DFT results

Formula  Space group  Theory  Electron band mass [m₀]
BaCdOS  P6₃mc  mTASK  0.34
Ca₂MgS₃  P3̄m1  r²SCAN  0.45